Relaxed structures from a DFT study of these cases:
- C on Si's site with added F near the interface of SiO2 on the polar faces of 4H-SiC
- C on Si's site near the interface of SiO2 on the polar faces of 4H-SiC

They can include metastable forms and reference structures, such as a clean host or a free molecule. Learned potentials proposed many of the starting structures, and made any amorphous part.

A periodic cell (C92FH8O63Si119, net moment 1 μB), relaxed in r2SCAN:
283
Lattice="11.0972 0 0 -0.4268 11.089 0 -0.8096 0.6209 25.9901" pbc="T T T"
C 4.096 4.643 0.489
C 4.965 1.649 0.643
C 3.204 7.64 0.612
C 7.99 1.05 0.743
C 1.003 5.314 0.718
C 6.189 6.873 0.694
C 8.304 9.039 0.701
C 2.349 10.583 0.743
C 10.878 0.127 0.763
C 1.915 2.398 0.755
C 10.041 3.064 0.786
C 7.067 3.9 0.776
C 9.214 6.078 0.816
C 0.212 8.305 0.792
C 5.335 9.829 0.782
Si 2.791 5.862 1.146
Si 3.656 2.911 1.228
Si 5.771 5.139 1.287
Si 4.911 8.098 1.327
Si 1.929 8.841 1.317
Si 7.063 10.33 1.279
Si 1.488 0.677 1.373
Si 6.628 2.187 1.353
Si 0.634 3.594 1.38
Si 8.769 4.33 1.395
Si -0.193 6.599 1.427
Si 7.884 7.332 1.352
Si 10.011 9.513 1.374
Si 4.065 11.059 1.355
Si 9.66 1.38 1.502
C 2.799 5.848 3.09
C 6.63 2.164 3.244
C 3.651 2.91 3.158
C 5.766 5.118 3.19
C 7.912 7.327 3.237
C 4.919 8.084 3.214
C 1.947 8.836 3.197
C 7.066 10.317 3.203
C 4.07 11.055 3.235
C 1.497 0.684 3.255
C 9.627 1.406 3.34
C 0.648 3.624 3.26
C 8.77 4.372 3.268
C -0.177 6.589 3.283
C 10.029 9.535 3.257
Si 5.339 3.396 3.843
Si 2.372 4.139 3.81
Si 4.49 6.35 3.811
Si 1.569 7.097 3.785
Si 6.206 0.44 3.866
Si 3.214 1.19 3.852
Si 0.238 1.91 3.922
Si 8.33 2.659 3.914
Si 10.478 4.86 3.895
Si 7.472 5.605 3.861
Si 9.615 7.818 3.89
Si 6.634 8.572 3.855
Si 3.648 9.325 3.85
Si 0.651 10.039 3.868
Si 8.756 10.766 3.906
C 1.625 7.116 5.643
C 5.332 3.382 5.746
C 2.368 4.14 5.729
C 4.503 6.349 5.714
C 3.662 9.326 5.744
C 6.208 0.425 5.76
C 3.205 1.18 5.757
C 0.22 1.915 5.798
C 8.325 2.675 5.81
C 10.482 4.889 5.782
C 7.461 5.6 5.751
C 9.636 7.808 5.78
C 6.645 8.551 5.772
C 0.651 10.039 5.766
C 8.751 10.771 5.788
Si -0.048 6.635 6.239
Si 1.498 0.68 6.4
Si 9.595 1.421 6.4
Si 6.607 2.147 6.392
Si 3.627 2.899 6.387
Si 0.656 3.65 6.38
Si 8.742 4.424 6.441
Si 5.748 5.108 6.369
Si 2.82 5.858 6.356
Si 7.912 7.286 6.429
Si 4.92 8.071 6.373
Si 1.967 8.828 6.36
Si 10.035 9.538 6.396
Si 7.047 10.273 6.41
Si 4.07 11.042 6.389
F 9.956 6.333 8.039
C 0.227 6.723 8.085
C 5.682 5.084 8.247
C 1.466 0.676 8.292
C 9.559 1.44 8.273
C 6.562 2.104 8.274
C 3.591 2.879 8.289
C 0.621 3.659 8.26
C 2.823 5.852 8.262
C 4.878 8.07 8.267
C 1.969 8.851 8.258
C 10.005 9.527 8.28
C 7.034 10.239 8.302
C 4.048 11.031 8.288
C 8.587 4.48 8.363
C 7.81 7.169 8.352
Si 7.865 0.904 8.929
Si 4.867 1.646 8.948
Si 1.881 2.406 8.928
Si 9.99 3.189 8.885
Si 6.913 3.835 8.875
Si 4.027 4.594 8.919
Si 1.16 5.335 8.898
Si 6.087 6.794 8.922
Si 3.197 7.583 8.915
Si 0.28 8.401 8.884
Si 8.299 8.958 8.933
Si 5.31 9.778 8.928
Si 2.35 10.552 8.914
Si -0.688 11.283 8.913
C 8.399 5.905 9.092
C 8.966 6.053 10.506
C 10.014 3.092 10.736
C 6.907 3.812 10.722
C 7.847 0.911 10.841
C 1.869 2.405 10.835
C 3.99 4.599 10.83
C 1.017 5.337 10.79
C 6.082 6.817 10.813
C 3.151 7.567 10.823
C 0.158 8.3 10.757
C 8.265 9.021 10.818
C 5.279 9.774 10.835
C 2.296 10.519 10.805
C -0.701 11.269 10.803
C 4.838 1.635 10.879
Si 8.655 4.315 11.11
Si -0.347 6.546 11.264
Si 1.439 0.67 11.416
Si 5.715 5.077 11.419
Si 7.8 7.279 11.393
Si 1.857 8.793 11.42
Si 9.979 9.537 11.396
Si 9.555 1.417 11.465
Si 6.557 2.139 11.476
Si 3.562 2.892 11.509
Si 0.568 3.621 11.46
Si 2.722 5.842 11.457
Si 4.85 8.056 11.483
Si 6.99 10.265 11.452
Si 3.987 10.986 11.49
C 8.685 4.336 12.831
C -0.362 6.525 13.202
C 1.439 0.671 13.274
C 5.764 5.069 13.297
C 7.848 7.256 13.285
C 1.831 8.788 13.295
C 9.979 9.552 13.264
C 6.983 10.268 13.342
C 9.548 1.446 13.445
C 6.578 2.162 13.41
C 0.525 3.626 13.414
C 2.733 5.852 13.362
C 4.871 8.049 13.425
C 3.98 10.969 13.412
C 3.542 2.912 13.473
Si 10.149 4.794 13.833
Si 7.587 5.43 13.815
Si 9.547 7.804 13.822
Si 8.316 2.873 13.896
Si 4.504 6.293 13.942
Si 1.346 7.056 13.854
Si 0.576 10.038 13.895
Si 8.693 10.767 13.94
Si 6.13 0.412 13.983
Si 3.126 1.138 13.972
Si 0.189 1.87 14.003
Si 5.304 3.4 13.987
Si 6.618 8.516 13.976
Si 3.509 9.206 14.044
Si 2.207 4.188 14.052
C 8.686 4.412 15.155
H 1.128 7.093 15.3
O 9.51 7.921 15.459
O 0.633 10.208 15.543
O 6.023 0.407 15.599
O 2.927 1.017 15.604
O 5.462 3.614 15.62
O 4.742 6.159 15.572
O 6.961 8.542 15.607
O 8.709 10.498 15.571
O 0.402 1.658 15.664
O 1.968 4.463 15.672
O 3.276 8.937 15.661
Si 8.466 8.982 16.13
Si 1.501 0.539 16.233
H 8.678 4.457 16.241
Si 5.146 4.911 16.54
H 10.376 1.75 17.087
Si 2.36 5.128 17.106
O 2.388 6.746 17.08
Si 3.044 8.234 17.119
Si 6.196 0.73 17.157
O 7.421 1.77 17.32
O 3.843 4.579 17.437
O 6.246 5.277 17.662
O 8.741 8.932 17.697
O 4.858 1.438 17.754
O 4.511 8.161 17.785
O 1.205 11.498 17.833
O 9.992 1.522 17.946
O 6.057 10.389 17.878
O 2.068 9.096 18.082
O 1.466 4.574 18.337
Si 8.584 2.144 18.382
O 8.703 3.767 18.515
Si 5.55 9.047 18.639
O 8.932 6.47 18.706
Si 8.371 7.976 18.943
Si 1.46 10.322 18.948
O 6.757 8.052 19.046
Si 4.534 2.202 19.151
O 2.971 2.59 19.279
Si 5.863 5.028 19.26
O 5.469 3.471 19.412
Si 8.685 5.064 19.488
O 0.041 10.014 19.643
Si 1.864 3.694 19.656
H 4.816 5.923 19.743
O 8.148 1.446 19.777
O 4.82 9.534 19.983
O 7.21 5.216 20.141
O 0.513 2.986 20.206
O 2.484 10.664 20.18
O 4.951 1.151 20.298
O 9.027 8.586 20.275
O 9.786 4.86 20.646
Si 4.041 10.752 20.678
Si 10.076 9.687 20.816
O 2.428 4.641 20.876
Si 8.661 1.163 21.277
Si -0.527 3.6 21.302
O 9.244 10.982 21.313
O 9.511 2.472 21.735
O 1.067 6.7 21.753
O -0.228 9.027 22.066
O 7.344 0.924 22.205
Si 1.656 5.245 22.176
O 4.518 10.655 22.226
O 0.405 4.224 22.497
Si 0.215 7.646 22.754
Si 5.624 11.511 23.066
O 9.987 6.807 23.204
O 2.549 5.5 23.504
O 5.234 1.562 23.833
O 1.176 7.935 24.033
O 8.85 4.472 24.102
O 4.162 3.712 24.215
O 9.793 2.051 24.32
O 5.104 6.008 24.298
O 3.971 8.206 24.259
O 6.714 8.253 24.277
O 2.413 10.139 24.323
O 8.73 10.396 24.333
O 6.176 10.649 24.304
O 0.023 11.254 24.329
O 2.642 1.613 24.361
Si 9.613 5.886 24.472
Si 3.71 5.184 24.595
Si 4.103 2.22 24.749
Si 5.351 7.527 24.814
Si 2.474 8.582 24.753
Si 7.342 9.682 24.837
Si 1.526 11.343 24.894
Si 9.658 11.644 24.888
Si 8.821 3.135 25.05
O 7.473 2.146 25.332
O -0.067 5.673 25.279
O 8.576 6.775 25.357
H 1.021 3.032 25.65
H 6.292 4.504 25.672
H -0.628 8.878 25.687
H 4.499 10.464 25.68

A periodic cell (C92FH8O63Si119, charge +1), relaxed in r2SCAN:
283
Lattice="11.0972 0 0 -0.4268 11.089 0 -0.8096 0.6209 25.9901" pbc="T T T"
C 4.059 4.62 0.483
C 4.936 1.623 0.64
C 3.165 7.608 0.595
C 10.858 0.101 0.739
C 7.969 1.036 0.696
C 1.895 2.364 0.745
C 7.036 3.874 0.748
C 0.978 5.284 0.698
C 6.16 6.85 0.667
C 8.283 9.015 0.669
C 5.304 9.806 0.747
C 2.324 10.543 0.747
C 10.026 3.034 0.754
C 9.191 6.052 0.781
C 0.19 8.277 0.779
Si 2.756 5.839 1.144
Si 3.632 2.885 1.22
Si 7.039 10.324 1.208
Si 6.602 2.162 1.329
Si 8.749 4.296 1.341
Si 5.736 5.114 1.251
Si 7.858 7.308 1.304
Si 4.868 8.071 1.279
Si 1.901 8.802 1.325
Si 9.99 9.49 1.339
Si 4.039 11.029 1.347
Si 1.466 0.644 1.362
Si 0.615 3.562 1.356
Si -0.215 6.569 1.395
Si 9.64 1.353 1.467
C 2.754 5.828 3.115
C 7.044 10.327 3.124
C 1.478 0.651 3.25
C 6.605 2.143 3.228
C 3.627 2.881 3.155
C 0.63 3.591 3.241
C 8.752 4.333 3.215
C 5.722 5.092 3.153
C 7.877 7.308 3.202
C 4.859 8.056 3.156
C 1.907 8.786 3.226
C 10.01 9.516 3.226
C 4.045 11.019 3.235
C 9.61 1.377 3.312
C -0.208 6.552 3.252
Si 6.555 8.604 3.708
Si 6.183 0.419 3.847
Si 3.195 1.161 3.848
Si 5.316 3.372 3.829
Si 2.351 4.109 3.806
Si 7.435 5.543 3.763
Si 4.454 6.329 3.793
Si 1.499 7.053 3.843
Si 9.616 7.799 3.814
Si 0.221 1.879 3.903
Si 8.311 2.623 3.876
Si 10.457 4.825 3.852
Si 3.61 9.288 3.853
Si 0.626 10.011 3.869
Si 8.731 10.739 3.867
C 7.444 5.555 5.649
C 6.543 8.61 5.557
C 5.33 3.371 5.743
C 2.358 4.108 5.725
C 10.46 4.827 5.735
C 4.463 6.331 5.713
C 9.591 7.793 5.713
C 6.194 0.402 5.759
C 3.201 1.151 5.759
C 0.215 1.877 5.784
C 8.318 2.639 5.78
C 1.476 7.048 5.764
C 3.615 9.276 5.766
C 0.623 10.005 5.775
C 8.734 10.742 5.762
Si 7.824 7.333 5.886
Si 8.758 4.382 6.347
Si 5.742 5.107 6.346
Si 1.495 0.647 6.399
Si 9.595 1.385 6.381
Si 6.607 2.127 6.379
Si 3.63 2.875 6.383
Si 0.66 3.605 6.366
Si 2.769 5.826 6.379
Si -0.247 6.538 6.359
Si 4.911 8.047 6.362
Si 1.911 8.773 6.394
Si 10.005 9.515 6.392
Si 7.037 10.241 6.383
Si 4.057 11.003 6.393
F 7.468 7.495 7.453
C 0.679 3.597 8.249
C 5.775 5.109 8.248
C 1.5 0.645 8.293
C 9.595 1.388 8.259
C 6.638 2.113 8.266
C 3.645 2.871 8.287
C 8.843 4.502 8.273
C 2.764 5.828 8.283
C -0.351 6.465 8.288
C 4.991 8.004 8.3
C 1.919 8.744 8.287
C 10.027 9.498 8.29
C 7.084 10.155 8.314
C 4.071 10.988 8.296
C 9.324 5.951 8.689
Si 10.08 3.11 8.85
Si 7.036 3.875 8.849
Si 7.908 0.864 8.928
Si 4.913 1.638 8.948
Si 1.938 2.38 8.928
Si 4.054 4.599 8.927
Si 1.054 5.307 8.914
Si 3.238 7.54 8.933
Si 0.183 8.253 8.916
Si 2.348 10.495 8.925
Si -0.645 11.254 8.918
Si 5.351 9.74 8.951
Si 6.291 6.737 9.062
Si 8.42 8.937 9.091
C 8.368 6.893 9.242
C 9.065 6.197 10.593
C 10.035 3.126 10.707
C 6.959 3.866 10.697
C 7.874 0.935 10.841
C 1.902 2.421 10.835
C 4.026 4.617 10.837
C 1.021 5.36 10.819
C 3.18 7.577 10.842
C 0.175 8.321 10.803
C 2.325 10.53 10.814
C -0.67 11.289 10.812
C 4.877 1.656 10.877
C 6.113 6.842 10.919
C 8.289 9.098 10.937
C 5.311 9.787 10.863
Si 8.693 4.387 11.078
Si 1.473 0.687 11.427
Si -0.284 6.607 11.385
Si 1.889 8.813 11.438
Si 9.581 1.446 11.465
Si 6.596 2.175 11.464
Si 3.595 2.908 11.516
Si 0.592 3.637 11.467
Si 5.744 5.094 11.455
Si 2.748 5.856 11.472
Si 7.809 7.365 11.512
Si 4.865 8.082 11.534
Si 10.017 9.578 11.466
Si 7.002 10.318 11.51
Si 4.018 11.006 11.502
C 8.733 4.402 12.808
C 1.471 0.696 13.283
C 5.801 5.088 13.322
C -0.313 6.562 13.29
C 1.866 8.815 13.313
C 10.017 9.588 13.321
C 9.578 1.48 13.439
C 6.613 2.2 13.397
C 0.555 3.647 13.415
C 2.768 5.874 13.375
C 7.886 7.293 13.372
C 7.004 10.311 13.39
C 4.008 11 13.424
C 3.574 2.937 13.478
C 4.899 8.079 13.469
Si 7.623 5.453 13.839
Si 8.353 2.911 13.868
Si 10.188 4.817 13.852
Si 1.403 7.09 13.904
Si 9.591 7.846 13.903
Si 0.618 10.07 13.926
Si 6.152 0.457 14.004
Si 3.154 1.168 13.987
Si 0.221 1.895 14.011
Si 5.335 3.422 14.004
Si 4.537 6.314 13.968
Si 6.638 8.564 14.039
Si 8.72 10.81 13.976
Si 2.236 4.212 14.062
Si 3.536 9.24 14.076
C 8.718 4.413 15.144
H 1.214 7.145 15.35
O 9.542 7.98 15.531
O 6.017 0.474 15.613
O 2.95 1.06 15.618
O 5.492 3.625 15.635
O 4.77 6.167 15.593
O 0.675 10.241 15.567
O 8.736 10.556 15.606
O 0.425 1.686 15.669
O 1.977 4.495 15.674
O 6.988 8.601 15.662
O 3.287 8.969 15.685
H 8.701 4.43 16.23
Si 8.492 9.047 16.188
Si 1.528 0.577 16.256
Si 5.162 4.915 16.564
H 10.39 1.794 17.11
Si 2.371 5.145 17.12
O 2.413 6.763 17.105
Si 3.051 8.259 17.145
Si 6.203 0.774 17.177
O 7.434 1.808 17.322
O 3.849 4.577 17.44
O 6.254 5.286 17.687
O 4.87 1.479 17.782
O 4.522 8.191 17.797
O 8.758 9.001 17.752
O 1.645 0.441 17.853
O 6.063 10.424 17.879
O 10.001 1.554 17.962
O 2.065 9.118 18.097
O 1.463 4.585 18.334
Si 8.591 2.178 18.393
O 8.707 3.801 18.52
Si 5.558 9.084 18.648
O 8.931 6.509 18.71
Si 8.373 8.012 18.971
Si 1.455 10.344 18.966
O 6.76 8.086 19.056
Si 4.532 2.233 19.181
O 2.966 2.606 19.288
Si 5.866 5.057 19.29
O 5.459 3.505 19.456
Si 8.689 5.101 19.492
Si 1.855 3.707 19.658
O 0.031 10.038 19.651
O 8.14 1.47 19.778
H 4.822 5.962 19.756
O 4.822 9.571 19.986
O 0.503 3.002 20.206
O 7.22 5.248 20.157
O 2.475 10.681 20.2
O 4.939 1.178 20.327
O 9.019 8.607 20.314
O 9.796 4.895 20.643
Si 4.031 10.775 20.691
Si 10.071 9.717 20.829
O 2.419 4.66 20.872
Si 8.651 1.19 21.28
Si -0.536 3.623 21.298
O 9.243 11.017 21.323
O 9.489 2.508 21.731
O 1.051 6.719 21.733
O -0.234 9.051 22.078
O 7.335 0.942 22.21
Si 1.64 5.265 22.163
O 4.506 10.662 22.238
O 0.395 4.243 22.497
Si 0.189 7.652 22.735
Si 5.617 11.52 23.065
O 9.965 6.8 23.177
O 2.526 5.525 23.494
O 5.224 1.561 23.847
O 1.131 7.917 24.032
O 8.84 4.456 24.076
O 4.09 3.689 24.205
O 3.935 8.164 24.243
O 6.683 8.231 24.248
O 9.779 2.02 24.293
O 5.082 5.972 24.291
O 2.399 10.107 24.32
O 8.718 10.363 24.309
O 6.168 10.643 24.296
O 0.008 11.216 24.32
O 2.618 1.574 24.364
Si 9.603 5.871 24.439
Si 3.672 5.169 24.581
Si 4.07 2.198 24.743
Si 2.439 8.548 24.736
Si 5.324 7.499 24.784
Si 7.325 9.654 24.802
Si 1.506 11.303 24.89
Si 9.641 11.614 24.86
Si 8.812 3.114 25.012
O 7.453 2.147 25.297
O -0.083 5.646 25.259
O 8.567 6.764 25.326
H 1.01 2.992 25.639
H 6.252 4.469 25.643
H 4.445 10.449 25.645
H -0.628 8.855 25.673

A periodic cell (C92FH8O63Si119, charge +1), relaxed in r2SCAN:
283
Lattice="11.0972 0 0 -0.4268 11.089 0 -0.8096 0.6209 25.9901" pbc="T T T"
C 4.04 4.657 0.506
C 4.915 1.656 0.646
C 3.141 7.644 0.616
C 7.939 1.07 0.725
C 0.948 5.322 0.728
C 6.135 6.888 0.695
C 8.254 9.051 0.698
C 10.827 0.134 0.765
C 1.866 2.403 0.757
C 9.991 3.075 0.786
C 7.012 3.916 0.779
C 9.161 6.091 0.814
C 0.157 8.31 0.801
C 5.277 9.84 0.767
C 2.295 10.579 0.755
Si 3.607 2.92 1.226
Si 2.73 5.875 1.163
Si 7.009 10.354 1.241
Si 6.577 2.202 1.346
Si 5.717 5.156 1.288
Si 7.829 7.346 1.344
Si 4.845 8.108 1.308
Si 1.87 8.836 1.335
Si 1.438 0.681 1.372
Si 0.584 3.599 1.378
Si 8.716 4.342 1.388
Si -0.248 6.607 1.433
Si 9.958 9.521 1.371
Si 4.011 11.065 1.352
Si 9.609 1.39 1.491
C 2.723 5.867 3.132
C 6.579 2.187 3.24
C 3.602 2.921 3.161
C 5.707 5.141 3.196
C 7.843 7.353 3.237
C 4.835 8.098 3.19
C 1.872 8.82 3.233
C 7.008 10.356 3.162
C 4.011 11.061 3.236
C 1.447 0.688 3.257
C 9.578 1.417 3.335
C 0.6 3.629 3.263
C 8.716 4.386 3.268
C -0.249 6.593 3.294
C 9.973 9.543 3.26
Si 6.145 0.467 3.847
Si 3.163 1.202 3.848
Si 5.29 3.416 3.838
Si 2.323 4.145 3.816
Si 4.423 6.369 3.812
Si 6.538 8.627 3.774
Si 0.192 1.914 3.915
Si 8.283 2.669 3.902
Si 10.429 4.862 3.888
Si 7.416 5.62 3.853
Si 1.463 7.088 3.862
Si 9.558 7.827 3.887
Si 3.57 9.333 3.851
Si 0.592 10.046 3.874
Si 8.699 10.776 3.885
C 6.492 8.664 5.649
C 6.141 0.473 5.747
C 5.303 3.416 5.744
C 2.337 4.138 5.734
C 4.432 6.373 5.726
C 3.165 1.196 5.756
C 0.191 1.906 5.795
C 8.296 2.682 5.806
C 10.446 4.85 5.772
C 7.431 5.644 5.765
C 1.444 7.076 5.786
C 9.539 7.82 5.791
C 3.553 9.334 5.753
C 0.59 10.042 5.774
C 8.697 10.777 5.775
Si 7.742 7.451 6.221
Si 4.826 8.109 6.345
Si 1.469 0.675 6.399
Si 9.573 1.413 6.388
Si 6.579 2.185 6.382
Si 3.61 2.91 6.383
Si 0.649 3.625 6.385
Si 8.759 4.412 6.417
Si 5.72 5.143 6.355
Si 2.747 5.854 6.383
Si -0.269 6.55 6.417
Si 1.863 8.807 6.394
Si 9.983 9.545 6.391
Si 6.975 10.337 6.37
Si 4.012 11.054 6.383
F 8.539 6.604 8.089
C 7.522 7.668 8.095
C 5.764 5.142 8.245
C 1.484 0.651 8.293
C 9.593 1.37 8.263
C 6.618 2.193 8.268
C 3.642 2.889 8.288
C 0.705 3.58 8.27
C 2.784 5.834 8.284
C 4.802 8.117 8.25
C 1.843 8.766 8.288
C 9.993 9.505 8.28
C 6.968 10.358 8.272
C 4.019 11.043 8.285
C 8.938 4.407 8.367
C -0.266 6.402 8.372
Si 7.877 0.961 8.922
Si 4.908 1.671 8.947
Si 1.955 2.367 8.936
Si 10.134 3.032 8.89
Si 7.061 3.917 8.878
Si 4.067 4.601 8.929
Si 6.028 6.88 8.886
Si 3.145 7.57 8.923
Si 0.145 8.237 8.942
Si 8.261 9.178 8.9
Si 5.28 9.817 8.922
Si 2.318 10.504 8.923
Si -0.648 11.239 8.917
Si 1.135 5.265 8.951
C 9.593 5.719 9.012
C 9.282 5.986 10.466
C 10.105 3.035 10.741
C 7.009 3.834 10.713
C 7.901 0.912 10.832
C 1.945 2.38 10.843
C 4.073 4.592 10.834
C 1.113 5.295 10.845
C 6.18 6.817 10.76
C 3.207 7.549 10.828
C 0.206 8.267 10.813
C 8.317 9.037 10.771
C 5.322 9.775 10.824
C 2.344 10.501 10.81
C -0.642 11.243 10.806
C 4.905 1.637 10.875
Si 8.77 4.282 11.094
Si 7.924 7.268 11.281
Si 1.497 0.651 11.428
Si 5.798 5.079 11.405
Si -0.195 6.52 11.389
Si 1.916 8.781 11.437
Si 10.036 9.523 11.41
Si 7.032 10.268 11.445
Si 9.617 1.385 11.479
Si 6.624 2.145 11.47
Si 3.632 2.883 11.52
Si 0.648 3.582 11.494
Si 2.807 5.821 11.482
Si 4.917 8.053 11.47
Si 4.037 10.985 11.49
C 8.785 4.336 12.814
C 7.955 7.238 13.194
C 1.501 0.657 13.281
C 5.847 5.07 13.279
C -0.258 6.504 13.277
C 1.902 8.777 13.307
C 10.04 9.54 13.271
C 7.045 10.262 13.324
C 9.609 1.429 13.449
C 6.648 2.162 13.396
C 0.598 3.601 13.434
C 2.816 5.84 13.381
C 4.946 8.036 13.4
C 4.043 10.963 13.407
C 3.614 2.903 13.479
Si 7.671 5.424 13.781
Si 9.627 7.79 13.823
Si 8.385 2.868 13.882
Si 10.231 4.772 13.861
Si 4.585 6.285 13.943
Si 1.446 7.051 13.904
Si 6.698 8.497 13.921
Si 0.642 10.026 13.905
Si 8.75 10.753 13.945
Si 6.192 0.408 13.978
Si 3.189 1.128 13.981
Si 0.252 1.85 14.019
Si 5.378 3.4 13.983
Si 3.583 9.198 14.048
Si 2.278 4.175 14.071
C 8.746 4.403 15.14
H 1.245 7.112 15.347
O 9.559 7.897 15.453
O 7.027 8.49 15.548
O 0.689 10.193 15.549
O 6.075 0.404 15.589
O 2.981 1.003 15.609
O 5.544 3.62 15.61
O 4.825 6.155 15.568
O 8.746 10.473 15.569
O 0.453 1.639 15.675
O 2.014 4.458 15.68
O 3.35 8.917 15.659
Si 8.508 8.953 16.121
Si 1.556 0.525 16.245
H 8.716 4.443 16.226
Si 5.213 4.906 16.544
H 10.429 1.734 17.142
Si 2.417 5.115 17.12
O 2.454 6.731 17.092
Si 3.094 8.226 17.127
Si 6.24 0.719 17.156
O 7.469 1.755 17.304
O 3.902 4.558 17.42
O 6.3 5.274 17.671
O 8.765 8.906 17.685
O 4.903 1.427 17.753
O 4.555 8.154 17.798
O 1.249 11.492 17.842
O 6.1 10.371 17.863
O 10.022 1.489 17.984
O 2.101 9.09 18.068
O 1.518 4.562 18.343
Si 8.611 2.131 18.389
O 8.739 3.753 18.5
Si 5.595 9.04 18.649
O 8.968 6.451 18.692
Si 8.405 7.953 18.938
Si 1.491 10.307 18.953
O 6.793 8.035 19.05
Si 4.578 2.193 19.152
O 3.018 2.592 19.289
Si 5.909 5.016 19.269
O 5.521 3.457 19.406
Si 8.725 5.048 19.479
O 0.068 10.009 19.644
Si 1.901 3.684 19.67
H 4.854 5.904 19.747
O 8.137 1.449 19.78
O 4.871 9.535 19.991
O 7.257 5.203 20.145
O 0.553 2.965 20.21
O 2.518 10.642 20.18
O 4.984 1.14 20.3
O 9.064 8.567 20.263
O 9.829 4.841 20.631
Si 4.07 10.743 20.681
Si 10.09 9.686 20.807
O 2.439 4.646 20.89
Si 8.659 1.157 21.277
Si -0.501 3.576 21.297
O 9.234 10.97 21.294
O 9.53 2.455 21.727
O 1.036 6.693 21.749
O -0.231 9.035 22.071
O 7.345 0.932 22.219
Si 1.643 5.247 22.177
O 4.523 10.652 22.235
O 0.412 4.206 22.503
Si 0.183 7.641 22.747
Si 5.612 11.532 23.07
O 9.948 6.811 23.198
O 2.516 5.525 23.514
O 5.197 1.581 23.819
O 1.126 7.921 24.041
O 8.806 4.489 24.102
O 4.107 3.722 24.232
O 9.739 2.059 24.324
O 5.066 6.013 24.313
O 3.917 8.206 24.267
O 6.661 8.27 24.274
O 2.359 10.134 24.327
O 8.695 10.396 24.334
O 6.147 10.683 24.327
O -0.022 11.269 24.332
O 2.604 1.608 24.372
Si 9.569 5.903 24.47
Si 3.666 5.197 24.606
Si 4.063 2.223 24.745
Si 5.303 7.538 24.813
Si 2.417 8.578 24.754
Si 7.302 9.69 24.833
Si 1.478 11.341 24.898
Si 9.611 11.652 24.885
Si 8.772 3.152 25.043
O 7.412 2.184 25.323
O -0.117 5.685 25.29
O 8.532 6.795 25.357
H 0.974 3.035 25.652
H 6.236 4.526 25.674
H -0.674 8.88 25.696
H 4.428 10.475 25.665
